DFT results

In experiments on GeS (orthorhombic, Pnma), the formation enthalpy is -69 kJ/mol. When rock-salt germanium monosulfide is calculated with MACE-MPA-0 (machine-learned potential) (remark: doubtful: it includes the strain energy of another functional's geometry), the formation energy is -0.20 eV atom⁻¹. We ran DFT-PBEsol on La₂PbSnO₆ [P4/mmm] and found that its average volume per atom is 15.2 Å³/atom. We ran PET-OMat-S (machine-learned potential) on Ga₇N₂P₅ [R3m] and found that its frequency of the lowest Γ-point optical mode (negative values denote imaginary frequencies) is 44.51 cm^-1. When Cd₂SSe [P4̄m2] (-2.4% biaxial strain parallel to (001)) is calculated with Stillinger-Weber (force field), the E_strain is 10.43 meV/atom and the avg. in-plane stress (+ = tension) is -2.726 GPa. When an isolated sheet of titanium(IV) sulfide (TiS₂) (using the SnS₂ cell parameters) is calculated with DFT-PBEsol, the E_vac − E_VBM is 6.33 eV. We ran DFT-PBE on Cs₂TlInF₆ [Fm3̄m] and found that its crystal density is 5.204 g/cm^3, its average nearest-neighbour interatomic distance is 2.434 Å, its lattice parameter a is 9.627 Å and its average In-site bond length (6 nearest neighbors) is 2.117 Å. We ran BLYP on AlRe₃ [R3̄m] (remark: doubtful: it includes the strain energy of another functional's geometry) and found that its formation energy is 0.11 eV atom⁻¹. When Cs₄ZrSnI₁₂ [R3̄m] is calculated with MS2 (remark: doubtful: it includes the strain energy of another functional's geometry), the formation energy is -1.29 eV atom⁻¹.